DFT results

alpha-alumina (space group #167), complex of an oxygen vacancy and hydrogen in an interstitial position, charge 0, spin 1/2, about C1 symmetry, nucleus: O with 4 Al at 1.82 to 2.00 Å, 4.52 Å from the atom with the most spin; HSE06 (remark: this charge is never the stable one); net p spin on the atom (in its PAW sphere): 0.018 electrons
alpha-quartz SiO2 (space group P3221), Se on O's site, charge +1, spin 1/2, about C1 symmetry, nucleus: O with 2 Si at 1.62 Å, 2.88 Å from the atom with the most spin; HSE06; net p spin on the atom (in its PAW sphere): 0.018 electrons
monoclinic gallium oxide, complex of magnesium substituting for gallium and an oxygen vacancy, charge 0, spin 1/2, on the O site with 3 Ga at a mean 1.91 Å and the Ga site with 6 O at a mean 2.00 Å, about C1 symmetry, nucleus: O with 4 Ga at 1.87 to 2.07 Å, 1.87 Å from the atom with the most spin; HSE06 (remark: this charge is never the stable one); net p spin on the atom (in its PAW sphere): 0.032 electrons
rock-salt magnesium oxide, complex of an oxygen vacancy and an oxygen vacancy, charge +1, spin 1/2, about D2h symmetry, nucleus: O with 6 Mg at 2.05 to 2.12 Å, 2.09 Å from the atom with the most spin, mean of 4 alike; HSE06; net p spin on the atom (in its PAW sphere): 0.007 electrons
4H-silicon carbide, complex of nitrogen in an interstitial position and oxygen in an interstitial position, 4H polytype, charge 0, spin 1/2, about Cs symmetry, nucleus: O with 1 C at 1.36 Å and 3 Si at 1.81 to 2.10 Å, part of the defect, 2.11 Å from the atom with the most spin; HSE06 (remark: this charge is never the stable one); net p spin on the atom (in its PAW sphere): 0.065 electrons
IGZO (space group #10), chromium substituting for gallium, Ga and Zn ordered in rows, charge 0, spin 3/2, about Cs symmetry, nucleus: O with 1 Ga at 1.86 Å, 1 Cr at 1.94 Å and 1 Zn at 2.01 Å, 1.94 Å from the atom with the most spin, mean of 2 alike; HSE06; net p spin on the atom (in its PAW sphere): 0.009 electrons
w-aluminum nitride, aluminum on the nitrogen site, charge +3, spin 1/2, about C1 symmetry, nucleus: N with 4 Al at 1.87 to 1.92 Å, 2.8 Å from the atom with the most spin; HSE06 (remark: this charge is never the stable one); net p spin on the atom (in its PAW sphere): 0.037 electrons
monoclinic zirconia (space group #14), nitrogen substituting for oxygen, charge +2, spin 1/2, on the O site with 3 Zr at a mean 2.09 Å, about C1 symmetry, nucleus: O with 3 Zr at 2.06 to 2.13 Å, 2.72 Å from the atom with the most spin; HSE06; net p spin on the atom (in its PAW sphere): 0.021 electrons
monoclinic hafnium oxide (space group #14), arsenic substituting for oxygen, charge +2, spin 1/2, on the O site with 3 Hf at a mean 2.08 Å, about C1 symmetry, nucleus: O with 1 As at 1.91 Å and 3 Hf at 2.19 to 2.21 Å, 1.91 Å from the atom with the most spin; HSE06 (remark: this charge is never the stable one); net p spin on the atom (in its PAW sphere): 0.043 electrons
HfSiO4 (space group I41/amd), vacancy of O, charge +1, spin 1/2, about Cs symmetry, nucleus: O with 1 Si at 1.61 Å and 2 Hf at 2.22 to 2.23 Å, 1.61 Å from the atom with the most spin; HSE06 (remark: this charge is never the stable one); net p spin on the atom (in its PAW sphere): 0.061 electrons
A-type lanthanum oxide, lanthanum vacancy, charge -2, spin 1/2, about Cs symmetry, nucleus: O with 4 La at 2.36 to 2.53 Å, 2.98 Å from the atom with the most spin; HSE06 (remark: this charge is never the stable one; the state is in doubt); net p spin on the atom (in its PAW sphere): 0.025 electrons
β-silicon nitride (space group #176), complex of phosphorus substituting for silicon and hydrogen in an interstitial position, charge -1, spin 1/2, about C1 symmetry, nucleus: N with 2 Si at 1.65 to 1.66 Å, 2.51 Å from the atom with the most spin; HSE06 (remark: this charge is never the stable one); net p spin on the atom (in its PAW sphere): 0.056 electrons
cubic indium oxide, iron substituting for indium, charge 0, spin 5/2, on the In site with 6 O at a mean 2.19 Å, about C2 symmetry, nucleus: O with 1 Fe at 2.02 Å and 3 In at 2.21 to 2.24 Å, 2.02 Å from the atom with the most spin, mean of 2 alike; HSE06; net p spin on the atom (in its PAW sphere): 0.094 electrons
HfZrO4 (space group Pc), Al on Hf's site next to a vacancy of O, polar orthorhombic phase, Hf and Zr in alternate (001) planes, charge 0, spin 1/2, on the O site with 2 Hf and 2 Zr at a mean 2.19 Å, about C1 symmetry, nucleus: O with 2 Zr at 2.04 to 2.12 Å and 1 Hf at 2.14 Å, 5.13 Å from the atom with the most spin; HSE06; net p spin on the atom (in its PAW sphere): 0.007 electrons
hexagonal gallium nitride, complex of arsenic substituting for nitrogen and a nitrogen vacancy, charge 0, spin 1/2, about Cs symmetry, nucleus: N with 4 Ga at 1.92 to 1.97 Å, 4.7 Å from the atom with the most spin; HSE06; net p spin on the atom (in its PAW sphere): 0.051 electrons
anatase TiO2 (space group I41/amd), N on O's site next to interstitial H, charge +1, spin 1/2, about Cs symmetry, nucleus: O with 3 Ti at 1.94 to 1.96 Å, 2.9 Å from the atom with the most spin, mean of 2 alike; HSE06 (remark: this charge is never the stable one); net p spin on the atom (in its PAW sphere): 0.023 electrons
hexagonal boron nitride, nitrogen vacancy, at the measured lattice, charge 0, spin 1/2, about Cs symmetry, nucleus: N with 3 B at 1.44 to 1.46 Å, 1.44 Å from the atom with the most spin, mean of 2 alike; HSE06; net p spin on the atom (in its PAW sphere): 0.001 electrons
wurtzite zinc oxide, complex of magnesium substituting for zinc and a zinc vacancy, charge 0, spin 1, about C1 symmetry, nucleus: O with 3 Zn at 2.01 Å, with the most spin; HSE06; net p spin on the atom (in its PAW sphere): 0.676 electrons
rutile SnO2 (space group P42/mnm), Fe on Sn's site, charge -1, spin 5/2, about D2h symmetry, nucleus: O with 2 Sn at 2.03 to 2.04 Å and 1 Fe at 2.04 Å, 2.04 Å from the atom with the most spin, mean of 4 alike; HSE06; net p spin on the atom (in its PAW sphere): 0.076 electrons
antiferrodistortive strontium titanate, complex of an oxygen vacancy and a strontium vacancy, charge +1, spin 1/2, on the O site with 4 Sr and 2 Ti at a mean 2.49 Å, about C1 symmetry, nucleus: O with 2 Ti at 1.95 to 1.98 Å and 2 Sr at 2.60 to 2.67 Å, 2.89 Å from the atom with the most spin, mean of 2 alike; HSE06 (remark: this charge is never the stable one; some of the distortion may be the host's own); net p spin on the atom (in its PAW sphere): 0.021 electrons
ZrSiO4 (space group I41/amd), vacancy of Si, charge -1, spin 1/2, about C1 symmetry, nucleus: O with 2 Zr at 1.95 to 1.96 Å, 2.52 Å from the atom with the most spin; HSE06 (remark: the state is in doubt); net p spin on the atom (in its PAW sphere): 0.023 electrons